Simulation summary

| compound | symmetry | system | functional | remark | result |
|---|---|---|---|---|---|
| GeSi₁₁ | C222 | neutral Liᵢ, Ge-rich limit, 24-atom supercell | HSE06 | doubtful: it includes the strain energy of another functional's geometry | formation energy 0.5 eV |
| Hf4Zr3CN6 | Cm | F substituting for N (site 6 of 6), 1 in 18 | r²SCAN | - | substitution energy 0.5 eV |
| Ga4Al2AsSb5 | C2 | - | HSE06 | - | calculated band gap 1.1 eV |
| K2PdS2 | Cmc21 | (010) surface, 5.7 Å film | HSE06 | - | ionization potential 3.4 eV |
| Zr₅Hf₂C₃N₄ | Cm | neutral V_Zr (site 2 of 5), vs. pure elements, 42 atoms/cell | r2SCAN+SOC | doubtful: it includes the strain energy of another functional's geometry | formation energy 5.8 eV |
| Nb₂B₃ | Cmcm | (001) surface plane, 9.3 Å thick film | HSE06 | - | calculated band gap 0.0 eV |
| HfGeO4 | Cmmm | neutral Hf-on-Ge antisite, 24-atom cell | HSE06@PBE | - | calculated widest gap near the Fermi level 4.066 eV; calculated gap between filled and empty levels 4.066 eV |
| Ba₃SiO₅ | I4/mcm | Re_Si, 1/4 substitution | r²SCAN | - | lattice constant a 7.319 Å; lattice constant c 11.64 Å; mean distance from the doped site to its 4 nearest neighbours 1.860 Å; change in volume per atom 3.797 % |